Computed values

| Crystal | Symmetry | System | Theory | Remark | Result |
|---|---|---|---|---|---|
| In3Ga | Pm-3m | - | TM | - | volume 22.9 Å^3/atom |
| Zn2Co2N | #123 | - | HSE03 | - | calculated electronic band gap 0.00 eV |
| Mo2Si2C | #194 | on the lattice of Mo2Ga2C | r2SCAN+rVV10+SOC | - | N(E) within ~0.2 eV of E_F 0.636 states/eV per atom |
| LaAgInGa2 | #44 | - | r²SCAN | - | bulk resistivity at room temperature 25.6 uOhm cm |
| Zn8SeTe7 | #156 | - | PBEsol | without LO-TO splitting | ω_max(Γ) 222 cm⁻¹ |
| SrCaMgP2 | #36 | - | EV93 | - | calculated electronic band gap 1.44 eV |
| Cs3TaTe2Po2 | Fmm2 | - | PBEsol | - | volume 47.8 Å^3/atom |
| L12 VNi3 | #221 | - | LDA | - | calculated electronic band gap 0.00 eV |
| L10 VIr | #123 | +3.6% shear strain between [110] and [001] | PBEsol | - | lowest optical phonon frequency at Γ (imaginary shown as negative) 168.8 cm⁻¹ |
| Ba2GeO4 | #70 | - | r2SCANh | - | calculated electronic band gap 5.13 eV |
| CaLa2Al2 | Cmmm | - | PBEsol | - | volume 30.8 Å^3/atom |
| Pb4HgS2Se3 | #160 | - | r2SCAN+rVV10 | - | conduction-band effective mass 0.74 m0 |